Computed values

TaIr (space group Pmma), Cr substitutional on Ir (site 1 of 2), 1 out of 12 by HSE03 -> average DOS within approximately ±0.4 eV of the Fermi level 0.646 states/eV per atom
SrMg2H6 (space group P-31m), (10-11) surface, 10.0 Å film by r2SCAN meta-GGA -> IP 5.5 eV
ilmenite-type ZnSnO3 (space group R-3), W substitutional on Zn, 1 out of 8 by r2SCAN meta-GGA (remark: doubtful: the result may have an error that comes from the set-up or the analysis) -> maximum site-projected spin moment 1.074 Bohr magnetons
A15 Ta3Au, Hf substitutional on Au, 1 out of 8 by HSE06 hybrid DFT -> average DOS within approximately ±0.4 eV of the Fermi level 0.783 states/eV per atom
GdSF (space group P4/nmm) by r2SCAN meta-GGA -> maximum site-projected spin moment 6.968 Bohr magnetons
Zr3GaN2 (space group P63/mmc), Pb substitutional on Ga, 1 out of 6 by r²SCAN+SOC (remark: doubtful: it includes the strain energy of another functional's geometry) -> substitutional energy 0.5 eV
Sr3In4Ga2 (space group C2/m), (010)-oriented surface, d_slab = 4.9 Å by optB88-vdW -> average DOS within approximately ±0.2 eV of the Fermi level 0.686 states/eV per atom
chalcopyrite MgSiP2, Hf substitutional on Mg, 1 out of 10 by HSE06 hybrid DFT (remark: doubtful: it includes the strain energy of another functional's geometry) -> substitutional energy 1.9 eV
Sc5Bi4Te (space group I4/m), (110)-oriented surface, d_slab = 13.2 Å by r²SCAN+SOC (remark: doubtful: it includes the strain energy of another functional's geometry) -> E_surf 0.8 J m-2
Bi8S9O3 (space group P1) by MACE-MPA-0 (machine-learned potential) -> compression modulus 18 GPa
ordered Sn0.8Ge0.2SSe, neutral Se antisite on the S site (site 4 of 5) in a sheet, simulation box of 30 atoms by r2SCAN meta-GGA (remark: doubtful) -> IP 6.5 eV
CrPd3Au (space group C2/c), (001)-oriented surface, d_slab = 6.8 Å by DFT (PBEsol) (remark: not the ground state) -> magnetic moment per atom 0.7 μB/atom
Mg4SnTe2Se3 (space group Cm) by r²SCAN+rVV10 -> average electron effective mass 0.89 m0
Hf3Al2 (space group P42/mnm), (100)-oriented surface, d_slab = 3.7 Å by PET-MAD-S 1.6 (machine-learned potential) -> E_surf 2.1 J m-2
LiMgFeO3 (space group C2), neutral Mg vacancy, 36-atom cell, from the pure elements by HSE06 hybrid DFT (remark: doubtful: it includes the strain energy of another functional's geometry) -> E_f 7.2 eV
Pt5In (space group P-62m), Co substituting for Pt (next to 3 In and 9 Pt), 20% Co by HISS -> average DOS within approximately ±0.4 eV of the Fermi level 0.390 states/eV per atom, spin polarization near the Fermi level -6.44 %, net spin magnetisation per cell 2.073 Bohr magnetons, maximum site-projected spin moment 2.032 Bohr magnetons